Within LDA, cubic TiNbCo₄ [F4̄3m, #216] (+1.5% isotropic strain within the (001) plane) is found to have a density of states within about 0.2 eV of the Fermi energy of 1.643 states/eV per atom, a spin polarisation in the vicinity of the Fermi level of -0.34 % and a largest on-site spin moment of 0.032 μB.
Within optB86b-vdW, TiNbCo6 [P-6m2] is found to have a density of states within about 0.2 eV of the Fermi energy of 1.135 states/eV per atom and a largest on-site spin moment of 0.000 μB.
Within GGA-PBE, Ag [Fm-3m] is found to have a density of states within about 0.2 eV of the Fermi energy of 0.275 states/eV per atom, an average Fermi velocity of 13.93 10⁵ m/s, a G_Hill of 27.52 GPa, a Young's modulus (Voigt–Reuss–Hill average) of 75.06 GPa, an elastic stiffness constant C11 of 111.4 GPa and an elastic stiffness constant C12 of 81.76 GPa. Measurements on it find a shear modulus of 30.3 GPa (293 K, isotropic aggregate), a Young's modulus of 83 GPa (bulk reference value), a C11 of 124 GPa (fcc, 298 K) and a C12 of 93.4 GPa (fcc, 298 K).
HfCrN2 [P3m1] (on the lattice of HfWN2) was studied in r²SCAN, where its density of states within about 0.2 eV of the Fermi energy equals 0.591 states/eV per atom, its average Fermi velocity equals 2.902 10⁵ m/s, its spin polarisation in the vicinity of the Fermi level equals -19.83 % and its largest on-site spin moment equals 3.047 μB.
rhombohedral IrNi₃Si₄ [R3, #146] was studied in WC, where its density of states within about 0.2 eV of the Fermi energy equals 0.268 states/eV per atom.
tetragonal CdAgCu₂ [P4/mmm, #123] was studied in GGA-PBE (remark: doubtful: it relaxed to a cell whose proportions differ from the given one's by over 8%), where its density of states within about 0.2 eV of the Fermi energy equals 0.311 states/eV per atom and its average Fermi velocity equals 10.28 10⁵ m/s.
orthorhombic CoNiPAs [Pmm2, #25] (under an applied pressure of 4 GPa) was studied in GGA-PBEsol, where its density of states within about 0.2 eV of the Fermi energy equals 0.571 states/eV per atom.
Within revTPSS, tetragonal VMoN₂ [P4/mmm, #123] (under an applied pressure of 6 GPa) is found to have a density of states within about 0.2 eV of the Fermi energy of 0.733 states/eV per atom and a spin polarisation in the vicinity of the Fermi level of 13.94 %.
rhombohedral WNbSi₂ [R3̄m, #166] was studied in revTPSS, where its density of states within about 0.2 eV of the Fermi energy equals 0.746 states/eV per atom and its average Fermi velocity equals 4.744 10⁵ m/s.
Within GGA-PBEsol, trigonal Ba₂TiVS₆ [P3̄m1, #164] (remark: doubtful) is found to have a density of states within about 0.2 eV of the Fermi energy of 0.291 states/eV per atom.
RuIr [Pm-3m] was studied in LDA, where its density of states within about 0.2 eV of the Fermi energy equals 2.171 states/eV per atom, its average Fermi velocity equals 2.938 10⁵ m/s and its largest on-site spin moment equals 0.000 μB.
Within LDA, monoclinic AuCu₄Al₅ [C2/m, #12] is found to have a density of states within about 0.2 eV of the Fermi energy of 0.217 states/eV per atom.